{"formula": "TiNb2Si3Ge3", "sg": "C2", "xc": "GGA-PBEsol", "atomic volume [Å³/atom]": 14.9}
{"formula": "LuWO4Cl", "sg": "P-1, triclinic", "case": "iodine substitutional on chlorine, site fraction 1/4", "xc": "HSE06 hybrid DFT", "remark": "doubtful: it includes the strain energy of another functional's geometry", "substitution energy E_sub [eV]": 1.29}
{"formula": "AgCu2 intermetallic", "sg": "I4/mmm, tetragonal", "case": "(110) face, 9.6 Å thick film", "xc": "vdW-DF-C09", "mean density of states in a window of roughly ±0.2 eV centred on E_F [states/eV per atom]": 0.282}
{"formula": "Bi3SbTe6", "sg": "P2_1/m, monoclinic", "case": "zirconium substitutional on bismuth (site 2 of 3), site fraction 1/12", "xc": "r2SCAN+D3(BJ)", "remark": "doubtful: it includes the strain energy of another functional's geometry", "substitution energy E_sub [eV]": -1.65}
{"formula": "Ca4Ag4BiSb3 (calcium silver bismuth antimonide)", "sg": "Pm, monoclinic", "xc": "SevenNet-l3i5 (machine-learned potential)", "atomic volume [Å³/atom]": 25.9}
{"formula": "CsKHf2Te4 (cesium potassium hafnium telluride)", "sg": "Pm, monoclinic", "xc": "GGA-PBEsol", "atomic volume [Å³/atom]": 31.4}
{"formula": "CdSbO2Cl", "sg": "P2_1/m, monoclinic", "case": "(010) face, 8.0 Å thick film", "xc": "HSE06 hybrid DFT", "theoretical energy gap [eV]": 3.47}
{"formula": "Mn2PtNi5 intermetallic", "sg": "Pbam, orthorhombic", "case": "gallium substitutional on platinum, site fraction 1/4", "xc": "r2SCAN meta-GGA", "unit cell dimension a [angstrom]": 5.101, "unit-cell parameter b [angstrom]": 10.21, "lattice parameter c [angstrom]": 3.626, "⟨d_NN⟩ (dopant site, 12-fold coordination) [angstrom]": 2.565, "per-atom volume change ΔV/V_0 [%]": -0.802}